SiO₂/Si₀.₇₅Ge₀.₂₅(001) strained to Si, Si dangling bond (backed by two Si and one Ge, a model of the Pb1 centre) near the interface, 1.0 Å into the Si0.75Ge0.25 from interface 1, total charge 0, reaction: Si-H + NH3 → Si-NH2 + H2 by r2SCAN+rVV10 (remark: one path at one site in one model; the bonds that change differ from those named; an end point may not be fully relaxed; not checked against measurements) → energy of the initial state relative to the neutral passivated site alone and NH3 in the gas -0.44 eV, energy of the transition state relative to the neutral passivated site alone and NH3 in the gas 1.42 eV, energy of the final state relative to the neutral passivated site alone and NH3 in the gas -0.28 eV
•Si≡N3 defect near the interface of Si₃N₄ on polar-face Al₀.₂₅Ga₀.₇₅N, 1.0 Å into the amorphous Si3N4 from interface 2, the N face, (000-1), of Al0.25Ga0.75N against Si3N4, total charge 0, reaction: Si-H + NH3 → Si-NH2 + H2 by RPBE (remark: one path at one site in one model; not checked against measurements) → energy of the initial state relative to the neutral passivated site alone and NH3 in the gas 1.19 eV, energy of the transition state relative to the neutral passivated site alone and NH3 in the gas 3.00 eV, energy of the final state relative to the neutral passivated site alone and NH3 in the gas 1.82 eV